Computed values

1. potassium bisulfide (KHS) (space group Cmcm), P_S defect, site fraction 1/8: PBEsol+SOC total magnetization of the cell 1 μ_B, largest local magnetic moment (spin contribution) 0.341 μ_B, max. abs. orbital moment on a single atom 0.018 μ_B
2. Ta2AlC MAX phase (space group P6_3/mmc), Fe_Al defect, site fraction 1/8: MS1 (remark: doubtful) total magnetization of the cell 3.138 μ_B
3. CdFeC2O6 (space group R-3), B_C defect, site fraction 1/8: rSCAN total magnetization of the cell 17 μ_B, largest local magnetic moment (spin contribution) 3.876 μ_B
4. Ba2Ta2O7 (space group Cmcm), K_Ba defect (12-fold site), site fraction 1/8: r2SCAN+D3(BJ) total magnetization of the cell 0.930 μ_B, largest local magnetic moment (spin contribution) 0.059 μ_B
5. tetragonal lead titanium oxide, Ge_O defect (1-fold site), site fraction 1/18: LDA total magnetization of the cell 1.998 μ_B, largest local magnetic moment (spin contribution) 1.072 μ_B
6. W3MoSe4Te4 (space group P-6m2), neutral Se-on-Mo antisite, 48-atom cell: mBEEF (remark: doubtful: the moment doesn't fit the electron count, so bands are partly filled on this k-mesh) total magnetization of the cell 0.658 μ_B, largest local magnetic moment (spin contribution) 0.310 μ_B
7. MgMnBi2S4Br2 (space group C2/m), As_S defect (4-fold site), site fraction 1/12: GGA-PBEsol (remark: not the ground state) total magnetization of the cell 14 μ_B, largest local magnetic moment (spin contribution) 4.207 μ_B
8. BiSbSeTe2, Ge_Sb defect in a sheet, site fraction 1/7: HSE (remark: doubtful) total magnetization of the cell 1 μ_B
9. vanadium dioxide (VO2) (space group Imma): HSE03 total magnetization of the cell 8 μ_B, largest local magnetic moment (spin contribution) 0.901 μ_B
10. Ba4LaRu3O12 (space group R-3m), Mo substituting for Ru (site 1 of 2), 1 in 6: HSE (remark: not the ground state) total magnetization of the cell 7.996 μ_B, largest local magnetic moment (spin contribution) 1.355 μ_B
11. niobium oxide arsenate (NbAsO5) (space group P4/n), Ge_Nb defect, site fraction 1/8: GGA-PBEsol total magnetization of the cell 1 μ_B, largest local magnetic moment (spin contribution) 0.691 μ_B
12. Cs2NaScH6 (space group No. 225), neutral sodium-on-scandium antisite defect, 40-site supercell: GGA-PBEsol total magnetization of the cell 2 μ_B, largest local magnetic moment (spin contribution) 0.236 μ_B
13. Pd9AgSn2 (space group P4/mmm), Co_Pd defect (site 2 of 4), site fraction 1/18: r²SCAN (remark: doubtful) total magnetization of the cell 2.133 μ_B
14. α-quartz germanium oxide (space group P3_121), Bi_Ge defect, site fraction 1/9: GGA-PBEsol total magnetization of the cell 1 μ_B, largest local magnetic moment (spin contribution) 0.193 μ_B
15. Rb2NaAs (space group P6_3/mmc), Sn_As defect, site fraction 1/8: mBEEF total magnetization of the cell 1 μ_B, largest local magnetic moment (spin contribution) 0.270 μ_B
16. Co4B6O13 (space group I-43m), Fe_Co defect, site fraction 1/8: r2SCAN+rVV10 (remark: not the ground state) total magnetization of the cell 25 μ_B, largest local magnetic moment (spin contribution) 3.486 μ_B
17. BN (space group P-6m2), neutral N vacancy (site 1 of 2), 48-atom cell: TM total magnetization of the cell 1 μ_B, largest local magnetic moment (spin contribution) 0.099 μ_B
18. GST124 (GeSb2Te4) (space group R3m), Ru_Sb defect (site 2 of 2), site fraction 1/8: HSE (remark: doubtful) total magnetization of the cell 0.250 μ_B, largest local magnetic moment (spin contribution) 0.060 μ_B
19. Mg4Zn3O7 (space group Imm2), N_O defect (site 4 of 7), N doping level: 14.3%: r2SCAN+D3(BJ)-ATM (remark: doubtful: the moment doesn't fit the electron count, so bands are partly filled on this k-mesh) total magnetization of the cell 0.852 μ_B, largest local magnetic moment (spin contribution) 0.557 μ_B
20. Cs4AgI3 (space group Cmmm), Te_I defect (site 2 of 2), site fraction 1/12: r2SCAN+D4 total magnetization of the cell 1 μ_B, largest local magnetic moment (spin contribution) 0.549 μ_B
21. magnesium boron nitride (Mg3BN3) (space group P6_3/mmc), Ti_Mg defect (3-fold site), site fraction 1/24: r2SCAN+rVV10 (remark: doubtful: the moment doesn't fit the electron count, so bands are partly filled on this k-mesh) total magnetization of the cell 1.375 μ_B, largest local magnetic moment (spin contribution) 0.758 μ_B
22. zero-dimensional perovskite Cs4PbBr6 (space group R-3c), Bi substituting for Pb, 1 in 4: optPBE-vdW total magnetization of the cell 1.003 μ_B, largest local magnetic moment (spin contribution) 0.397 μ_B
23. HgCrF6 (space group R-3), Cd_Hg defect, site fraction 1/4: r²SCAN total magnetization of the cell 8 μ_B
24. PbBi3Fe3TiO12 (space group P1), neutral Pb_Bi defect (site 2 of 3), 40 atoms/cell: vdW-DF-C09 (remark: not the ground state) total magnetization of the cell 29 μ_B, largest local magnetic moment (spin contribution) 3.940 μ_B
25. In5GaP6 (space group Cm), neutral V_In defect (site 4 of 5), 36 atoms/cell: GGA-PBEsol (remark: doubtful) total magnetization of the cell 0.188 μ_B, largest local magnetic moment (spin contribution) 0.093 μ_B
26. rhombohedral double perovskite Ba2BiTaO6, Mo_Bi defect, site fraction 1/4: r2SCAN+D3(BJ)-ATM total magnetization of the cell 3 μ_B, largest local magnetic moment (spin contribution) 1.945 μ_B
27. delafossite copper gallium oxide (space group R-3m), Au_Ga defect, Au doping level: 14.3%: GGA-PBEsol total magnetization of the cell 2 μ_B, largest local magnetic moment (spin contribution) 0.731 μ_B
28. MgCdSTe (space group Pmm2), Sb substituting for Te, 1 in 8: GGA-PBEsol (remark: doubtful) total magnetization of the cell 0.254 μ_B, largest local magnetic moment (spin contribution) 0.070 μ_B
29. Mg2MnSe3 (space group Cm), neutral V_Mg defect, 30 atoms/cell: r²SCAN (remark: not the ground state) total magnetization of the cell 23 μ_B, largest local magnetic moment (spin contribution) 4.324 μ_B
30. palmierite-type Ba3Nb2O8, Hf_Ba defect (4-fold site), site fraction 1/6: r²SCAN total magnetization of the cell 2 μ_B
31. K2PbSeTe (space group P2_1/m), neutral V_Pb defect, 40 atoms/cell: r²SCAN (remark: doubtful: the moment doesn't fit the electron count, so bands are partly filled on this k-mesh) total magnetization of the cell 0.985 μ_B, largest local magnetic moment (spin contribution) 0.636 μ_B
32. MnFe2Al (space group I4/mmm), Cd_Mn defect, site fraction 1/8: N12 (remark: doubtful: the moment doesn't fit the electron count, so bands are partly filled on this k-mesh) total magnetization of the cell 2.358 μ_B, largest local magnetic moment (spin contribution) 2.075 μ_B